Simulation summary

Calculations on GeSn3Si2N8 in #6 with r²SCAN (remark: doubtful: it includes the strain energy of another functional's geometry) yield an energy of mixing from GeSi5N8 and GeSn5N8 in the Pm structure of 71.27 meV/atom.